Calculated properties

Crystal, Symmetry, Functional, Density [g/cm³], Energy above competing phases [meV/atom], Cohesive energy [eV/atom]
K2NaLiNb4O8, P3m1, r2SCAN+rVV10, 5.60, 6, 5.87